DFT results

- Mn₂AsP [No. 51]: r2SCAN magnetic energy difference ΔE = E_other − EFM (lowest-energy other order) 14 meV per magnetic atom